Simulation summary

[r2SCAN+D3(BJ)] Zr3TiS8 in No. 166, at 2 GPa (remark: without LO-TO splitting): highest phonon wavenumber at q = 0 (without LO–TO splitting) = 350 cm^-1
[PBEsol] ZrPdGa in No. 187 (remark: without LO-TO splitting): highest phonon wavenumber at q = 0 (without LO–TO splitting) = 225 cm^-1